Simulation summary

When SiO2 (amorphous) is measured, the ionisation energy is 9.4 eV. HSE06@PBE gives the (100) surface of α-cristobalite SiO2 (P41212) (7.6 Å film) an ionization energy of 9.4 eV.
r2SCAN+D3(BJ) predicts that Ga substituting for Ti in a sheet of ZrTiP2Cl2 (1 in 6) (remark: doubtful) has an ionization energy of 6.4 eV.